DFT results

Q: What does DFT-PBEsol give for Ba2FeNbO6 in I4/mmm (remark: doubtful)?
A: The energy relative to the P4/mmm ordering with 33% unlike pairs is -2.809 meV per atom.

Q: What does DFT-PBE give for cubic ordered Ba₀.₅Sr₀.₅HfO₃ in Fm-3m (remark: doubtful: it includes the strain energy of another functional's geometry)?
A: The energy relative to the P4/mmm ordering with 33% unlike pairs is 4.030 meV per atom.